With vdW-DF2, we obtain for a sheet of monoclinic In₃SSe₂ (Cm) (2 monolayers) a harmonic mean of the directional hole effective masses of 2.805 m0.
Calculations on triclinic Cd₂HgMg₂Se₃Te₂ (P1) with r2SCAN yield a mean Se–neighbor distance (4 nearest neighbors) of 2.648 Å.
With PBE+D3(BJ), we obtain for a neutral S-on-Mo antisite in WMoS2Se2 (P3m1) (24-atom cell) a mean outward relaxation of the nearest neighbours around the defect of 0.084 Å and a max. displacement of host atoms of 0.133 Å.
With PBEsol, we obtain for a neutral vacant oxygen site (next to 1 Ge) in tetragonal GeHf₂O₈Si (I4̄) (relative to the pure elements, supercell of 24 atoms) a formation energy of 3.94 eV.
With PBE+U, we obtain for chromium on the nickel site in rhombohedral nickel oxide (R3̄m) (substituted fraction x = 1/14) (remark: doubtful) a total spin magnetic moment of the cell of 2 Bohr magnetons.
With PBE, we obtain for the (100) surface of Hg4ZnTe5 (Imm2) (4.5 Å film) a VBM depth below vacuum of 4.93 eV.
With MACE-MPA-0 (machine-learned potential), we obtain for rhombohedral ordered Sn₀.₅Ge₀.₂₅Si₀.₂₅(112̄0) (R3m) (6.4 Å film with H-terminated surfaces) a surface energy referenced to the bulk and molecular H₂ of 0.302 J/m2.
Calculations on a neutral aluminum-on-copper antisite defect in orthorhombic AgCuAl intermetallic (Imm2) (relative to the pure elements, supercell of 27 atoms) with r2SCAN yield a formation energy of 0.48 eV.
With PBEsol, we obtain for MnP-type nickel monosilicide (Pnma) (remark: doubtful: it includes the strain energy of another functional's geometry) a ΔHf of -0.58 eV per atom. In the lab, it shows a formation enthalpy of -85.9 kJ/mol.
With PW91, we obtain for a (110) film of NaBi intermetallic (~12 Å thick ({100} of the parent cubic lattice)) a work function φ of 3.20 eV.
With LDA, we obtain for a (100) slab of monoclinic CaMgH₄ (calcium magnesium hydride) (P2₁/m) (film 17.3 angstroms in thickness) a VBM depth below vacuum of 5.40 eV.
Calculations on a neutral vacant tungsten site in a sheet of tungsten ditelluride (tellurium-rich, 36 atoms/cell) with MACE-MPA-0 (machine-learned potential) yield a formation energy of 0.14 eV.
With r2SCAN+D3(BJ), we obtain for a neutral vacant selenium site in monoclinic PtS₂Se₂Sn (P2/m) (relative to the pure elements, supercell of 24 atoms) a formation energy of 2.16 eV.
Calculations on bismuth on the platinum site in triclinic platinum(II) iodide (P1̄) (substituted fraction x = 1/12) with PET-OMat-S+D3(BJ) (machine-learned potential) yield a ΔE_sub of -0.20 eV.
With MACE-MPA-0+D3(BJ) (machine-learned potential), we obtain for a sheet of rhombohedral GaSeTeTl (R3m) (4 monolayers) a cleavage energy of 0.45 J/m2.
Calculations on tetragonal ordered Ge₀.₅Si₀.₅O₂ (I4̄) with HSE06@PBE yield a calculated largest energy gap near the Fermi level of 6.707 eV and a calculated E_LUMO − E_HOMO of 6.707 eV.